Calculated properties

1. Li6CdCl8 in Fm-3m: SevenNet-0+D3(BJ) (machine-learned potential) Voigt–Reuss–Hill shear modulus 22.46 GPa, E_VRH 56.83 GPa, C11 68.42 GPa, C12 26.27 GPa, C44 23.44 GPa, maximum zone-centre vibrational frequency of the computational cell 369.2 1/cm
2. Ga2Al3As3Sb2 in R3m: PBEsol min. optical phonon freq. at Γ (imag. as negative) 36.96 1/cm
3. ZrSiC2 in P3m1, No. 156, neutral zirconium-on-silicon antisite defect (site 1 of 3), 36-atom host supercell: PBE average nearest-neighbor outward relaxation at the defect site 0.230 angstrom, maximum change in position of a host atom 0.304 angstrom
4. wurtzite BN, silicon atom occupying a nitrogen lattice site, biaxial ε∥ = -0.75% on (0001), doping level 1/18: PBEsol a 2.523 angstrom, unit-cell edge length c 4.317 angstrom, doped-site bond distance d_avg, averaged over the 4 nearest neighbours 1.819 angstrom, relative change in volume per atom 2.563 %
5. Cd3SSeTe in Imm2, (100) surface, 6.6 Å film: r2SCAN (remark: doubtful: it includes the strain energy of another functional's geometry) surface energy σ 0.36 J/m^2
6. Ti2TaMo3 in Cmmm, (010) surface, 9.2 Å film: PET-OMAD-S (machine-learned potential) surface energy σ 2.36 J/m^2
7. Al4TaTi in Amm2, No. 38, iron atom occupying an aluminum lattice site (site 3 of 4), site fraction 1/24: PBE a 4.003 angstrom, cell parameter along the b axis 3.910 angstrom, unit-cell edge length c 12.21 angstrom, doped-site bond distance d_avg, averaged over the 12 nearest neighbours 2.797 angstrom, relative change in volume per atom -0.812 %
8. Pb6S5Se in C2/m, (100) surface, 6.4 Å film: PBE (remark: doubtful: the gap is so narrow that the bands may be crossed or inverted) calculated band-gap energy 0.07 eV
9. Cd2SSe in Pmn2_1, No. 31: LDA a 4.163 angstrom, cell parameter along the b axis 7.225 angstrom, unit-cell edge length c 6.793 angstrom, ρ_calc 5.459 g/cc, mean NN distance 2.522 angstrom, shortest interatomic distance 2.495 angstrom
10. Cd2SeTe in P3m1, (11-20) surface, 4.5 Å film: HSEsol calculated minimum direct energy gap 2.944 eV
11. InCuGeSe4 in I-4, No. 82, neutral indium vacancy, 35-atom cell, chemical potentials of the pure elements: PBE (remark: doubtful: it includes the strain energy of another functional's geometry) formation enthalpy 2.97 eV
12. (110)-oriented InScN2 surface in P4/mmm, No. 123, 9.1-Å-thick slab: PBEsol (remark: doubtful: the gap is so narrow that the bands may be crossed or inverted) calculated band-gap energy 0.12 eV